Computed values

Be4NbVN6 in P1 by r2SCAN meta-GGA -> formation energy -1.09 eV per atom
In3Se4 (indium selenide) in Fd-3m, spin-orbit: if heavy by linear response in r2SCAN -> electron-phonon coupling λ 0.95
Ba2BiAlTe5 (barium bismuth aluminum telluride) in Pnma by r2SCAN meta-GGA -> net magnetic moment 0.00 μB per atom
InGeSe in P-3m1 by HSE06+D3 -> calculated band gap 0.00 eV
HgZnSi2As4 in I-4, temperature: 300, grain: 50 by Boltzmann equation in PET-MAD, on a structure that the potential relaxed and DFT didn't -> share of the lattice thermal conductivity that is tunnelling between modes at 300 K by the Boltzmann equation in a learned potential 1.09 %, share of the heat-carrying phonons' scattering that is by four-phonon collisions at 300 K by the Boltzmann equation in a learned potential 13.0 %, free path beyond which half of the heat is carried at 300 K by the Boltzmann equation in a learned potential 135.6 nm, lattice thermal conductivity along a at 300 K by the Boltzmann equation in a learned potential 7.31 W/(m K), lattice thermal conductivity along b at 300 K by the Boltzmann equation in a learned potential 7.31 W/(m K), lattice thermal conductivity along c at 300 K by the Boltzmann equation in a learned potential 6.01 W/(m K)
LaSeS in P4bm by r2SCAN meta-GGA -> density 5.63 g/cm³, energy above competing phases -10 meV/atom, cohesive energy 5.23 eV/atom
CdIn in Pm-3m by DFT (PBEsol) -> formation energy 0.07 eV per atom
ordered BeTe0.5Se0.5(010) slab in Pna21 by r2SCAN meta-GGA -> surface energy 0.42 J/m²
CoAlO3 (cobalt aluminum oxide) in R3c by r2SCAN, Reuss's bound at 300 K -> Reuss bulk modulus at 300 K by r2SCAN 254.5 GPa
Be4SiO6 in C222, temperature: 300 by r2SCAN meta-GGA -> lattice thermal conductivity along c at 300 K by the Boltzmann equation in r2SCAN 86.07 W/(m K)
ScMnPt2 in P4/mmm by r2SCAN meta-GGA -> formation energy -1.05 eV per atom
Pb4Sn2NbAsO13 in C2 by r2SCANh -> volume 13.6 Å³ per atom
Ni13VO16 (nickel vanadium oxide) in P4/mmm, double counting: following, bands: r2scan, kelvin: 600, wavelength: 633 by r2SCAN+DMFT at 600 K with no U on the anions -> reflectance at 633 nm by DMFT 16 %, absorption coefficient at 633 nm by DMFT 7.4 per μm, photon energy at which an insulator's absorption reaches 5 per μm by DMFT 1.6 eV, solar absorptance of a 200 nm film by DMFT 60 %
In7Sb3Te6 in C2 by HSE06 hybrid DFT -> volume 36.0 Å³ per atom
Ca6Sn2NF in Fm-3m by Boltzmann equation in r2SCAN -> share of the lattice thermal conductivity that is tunnelling between modes at 300 K by the Boltzmann equation in r2SCAN 8.42 %, ratio of the best direction's lattice thermal conductivity to the worst's at 300 K by the Boltzmann equation in r2SCAN 1.00, lattice thermal conductivity in its worst direction at 300 K by the Boltzmann equation in r2SCAN 3.48 W/(m K), mean width of the phonons, as a share of their frequency, at 300 K by the Boltzmann equation in r2SCAN 2.41 %, mean lattice thermal conductivity at 300 K by the Boltzmann equation in r2SCAN 3.48 W/(m K)
CdSi7P2 in I-4m2 by r2SCAN meta-GGA -> volume 20.7 Å³ per atom